Calculated properties

| compound | symmetry | case | theory | result |
|---|---|---|---|---|
| zinc-blende GeSi | - | vanadium-on-silicon substitution | r2SCAN | Q_Bader(V), q = -1 1.00 e |
| gallium aluminum arsenide (Ga7AlAs8) | F-43m | vanadium-on-aluminum substitution, an ordered alloy | r2SCAN | Q_Bader(V), q = 0 1.23 e; Q_Bader(V), q = -1 1.12 e |